Simulation summary

## MgZn2In2O6 (R3m), -2% biaxial strain in the (11-20) plane
HSE06 results
calculated Eg: 2.54 eV

## KNa2MgH5 (Immm, No. 71)
WC results
calculated Eg: 2.75 eV

## Y3Ag2 (Cmmm)
HSE06 results
calculated Eg: 0.00 eV

## Ti2Ag2C (R-3m)
HSE12s+SOC results
calculated Eg: 0.00 eV